Simulation summary

## chlorinated (-111) face of monoclinic-phase HfO2 with 2.3 singly coordinated and 6.9 bridging Cl ligands per nm², reaction Cl* + RuO4 → RuO4Cl* (bound by one of its O in the place of that Cl), cell footprint 1.31 nm²
r²SCAN+rVV10 results
remark: includes the strain of a crowded layer
length of the new Ru-Cl bond in the product: 2.35 Å
length of the new O-Hf bond in the product: 1.99 Å